Simulation summary

GaSeCl [P3m1] was studied in the Wannier-Mott model (on r2SCAN's masses and permittivity), where its binding energy of the exciton by the Wannier-Mott model equals 0.097 eV and its radius of the exciton by the Wannier-Mott model equals 16.0 Å.
Within the Wannier-Mott model (on r2SCAN's masses and permittivity), francium hydride (FrH) [Fm-3m] is found to have a binding energy of the exciton by the Wannier-Mott model of 0.328 eV and a radius of the exciton by the Wannier-Mott model of 6.9 Å.